First-principles data

- hydroxylated α-cristobalite SiO2(101) (single silanols, 4.9 OH/nm²), band of the Si-O stretch of OH bonded to Si (mixed with the motion of the slab's own bonds; 3 modes per cell) at the reacting site before the step O-HfBr3* + H2O → O-HfBr2(OH)* + HBr (earlier: HfBr4 binds at O-H and loses Br as HBr), cell covering 1.6 square nanometres: rev-vdW-DF2 (remark: such values missed their lab check in r2SCAN+rVV10) intensity-weighted harmonic frequency ΣI_iω_i/ΣI_i 945 cm^-1